one N2 molecule on free-standing monolayer h-BN with a divacancy, chemisorbed by r2SCAN+rVV10 (remark: bonds of the sheet break open; one such state, which may not be the lowest) => N-N internuclear distance in the molecule 1.477 Å, greatest distance by which a membrane atom is displaced 0.32 Å, total magnetic moment 0.00 μB